{"formula": "antimony(III) telluride (Sb₂Te₃)", "case": "free-standing 2D crystal", "xc": "PET-OMAD-S+D3(BJ) (machine-learned potential)", "average in-plane Young's modulus of the sheet [N/m]": 36.56}
{"formula": "lead(II) sulfide (PbS)", "case": "free-standing 2D crystal", "xc": "optB88-vdW", "average in-plane Young's modulus of the sheet [N/m]": 49.62}
{"formula": "PbSnAs₂", "case": "free-standing 2D crystal", "xc": "DFT-PBEsol", "average in-plane Young's modulus of the sheet [N/m]": 52.52}
{"formula": "cobalt bromide (CoBr₂)", "case": "free-standing 2D crystal", "xc": "PET-OMat-S (machine-learned potential)", "average in-plane Young's modulus of the sheet [N/m]": 32.90}
{"formula": "WSSe", "case": "sheet", "xc": "DFT-PBE", "average in-plane Young's modulus of the sheet [N/m]": 128.9}
{"formula": "ordered In₀.₅Ga₀.₅Te", "case": "free-standing 2D crystal", "xc": "DFT-PBE", "average in-plane Young's modulus of the sheet [N/m]": 44.69}
{"formula": "ordered W₀.₅Mo₀.₅Se₂", "case": "free-standing 2D crystal", "xc": "PET-MAD-S 1.6 (machine-learned potential)", "average in-plane Young's modulus of the sheet [N/m]": 93.51}
{"formula": "TlGaSSe", "case": "free-standing 2D crystal", "xc": "DFT-PBEsol", "average in-plane Young's modulus of the sheet [N/m]": 57.45}
{"formula": "MoSTe", "case": "free-standing 2D crystal", "xc": "vdW-DF-cx", "average in-plane Young's modulus of the sheet [N/m]": 109.7}
{"formula": "gallium telluride (GaTe)", "case": "free-standing 2D crystal", "xc": "DFT (LDA)", "average in-plane Young's modulus of the sheet [N/m]": 62.26}
{"formula": "ordered Hg₀.₅Zn₀.₅Br₂", "case": "free-standing 2D crystal", "xc": "DFT-PBEsol", "average in-plane Young's modulus of the sheet [N/m]": 21.57}
{"formula": "tungsten disulfide (WS₂)", "case": "free-standing 2D crystal", "xc": "revPBE", "average in-plane Young's modulus of the sheet [N/m]": 135.1}
{"formula": "CaH₂O₂", "case": "free-standing 2D crystal", "xc": "DFT (LDA)", "average in-plane Young's modulus of the sheet [N/m]": 45.23}
{"formula": "antimony sulfide (Sb₂S₃)", "case": "free-standing 2D crystal", "xc": "DFT-PBE", "average in-plane Young's modulus of the sheet [N/m]": 71.58}
{"formula": "InGaSe₃", "case": "free-standing 2D crystal", "xc": "DFT-PBE", "average in-plane Young's modulus of the sheet [N/m]": 66.05}
{"formula": "PdS2", "case": "sheet", "xc": "MACE-MPA-0 (machine-learned potential)", "average in-plane Young's modulus of the sheet [N/m]": 67.54}
{"formula": "GeSb₂SeTe₃", "case": "free-standing 2D crystal", "xc": "r2SCAN+rVV10", "average in-plane Young's modulus of the sheet [N/m]": 86.83}
{"formula": "MoW₂S₆", "case": "free-standing 2D crystal", "xc": "PET-OMAD-S (machine-learned potential)", "average in-plane Young's modulus of the sheet [N/m]": 125.5}
{"formula": "InSe", "case": "sheet", "xc": "PBE+D3(BJ)", "average in-plane Young's modulus of the sheet [N/m]": 49.89}
{"formula": "ZrSSe", "case": "free-standing 2D crystal", "xc": "DFT-PBEsol", "average in-plane Young's modulus of the sheet [N/m]": 69.38}
{"formula": "phosphorus (P)", "case": "free-standing 2D crystal", "xc": "DFT-r2SCAN", "average in-plane Young's modulus of the sheet [N/m]": 61.85, "largest normal-mode wavenumber at the simulation cell's Brillouin-zone center [cm⁻¹]": 477.8}
{"formula": "titanium disulfide (TiS₂)", "case": "free-standing 2D crystal", "xc": "PET-OMat-S (machine-learned potential)", "average in-plane Young's modulus of the sheet [N/m]": 68.31}
{"formula": "GeIn2STe3", "case": "sheet", "xc": "PET-OMat-S (machine-learned potential)", "average in-plane Young's modulus of the sheet [N/m]": 75.11}
{"formula": "Al2SeS", "case": "sheet", "xc": "PBE+D3(BJ)", "average in-plane Young's modulus of the sheet [N/m]": 76.90}